{"compound": "Si(110), with one H on each top Si atom, then modified (added HF: 3.2 per nm²)", "system": "recoil ejection of SiF3 from the surface, kick along the outward normal to the group SiF3 as a whole, which has 1 Si-Si bond to the surface and whose Si lies 0.97 Å below the highest atom, 1.25 nm² cell at 0 K, one trajectory after a recoil of 5.712 eV", "method": "r2SCAN molecular dynamics", "force on SiF3 at 14.8 fs (positive back toward the surface) [eV/Å]": 2.08, "force on SiF3 at 31.3 fs (positive back toward the surface) [eV/Å]": 2.27, "force on SiF3 at 49.3 fs (positive back toward the surface) [eV/Å]": 1.99, "force on SiF3 at 70.3 fs (positive back toward the surface) [eV/Å]": 1.85, "force on SiF3 at 97.3 fs (positive back toward the surface) [eV/Å]": 1.06, "force on SiF3 at 133.3 fs (positive back toward the surface) [eV/Å]": 0.29}